HSE06 run on CaZnTa2N2O4 [I-42m] (remark: doubtful: it includes the strain energy of another functional's geometry) finished: energy of mixing from CaTaNO2 and ZnTaNO2 in the I4/mcm structure = -2.178 meV/atom